LaAuSb2 (100) (P4/nmm, no. 129), t_film = 6.6 Å; DFT-LDA; surface formation energy 0.98 J m⁻²
ZrTiC (11-20) (R3m, no. 160), t_film = 8.0 Å; DFT-LDA (remark: doubtful: it includes the strain energy of another functional's geometry); surface formation energy 2.87 J m⁻²
WMo2 (Fmmm), (001) surface, 6.6 Å film; GGA-PBE (remark: doubtful: it includes the strain energy of another functional's geometry); surface formation energy 2.91 J m⁻²
SiC (11-20) (R-3m, no. 166), t_film = 6.2 Å; PET-OMat-S (machine-learned potential); surface formation energy 2.49 J m⁻² [experiment: SiC (hexagonal, P63mc): mean surface energy 3 J/m²]
TiTaCN (R3m), (11-20) surface, 4.6 Å film; r²SCAN; surface formation energy 3.33 J m⁻²
trigonal Te (0001), t_film = 9.9 Å; r²SCAN+rVV10 (remark: doubtful: it includes the strain energy of another functional's geometry); surface formation energy 0.57 J m⁻²
TiIrO4 (100) (I-4m2, no. 119), t_film = 5.8 Å; SevenNet-l3i5 (machine-learned potential); surface formation energy 0.67 J m⁻²
NaAgO (110) (F-43m, no. 216), t_film = 5.9 Å; RPBE; surface formation energy 0.36 J m⁻²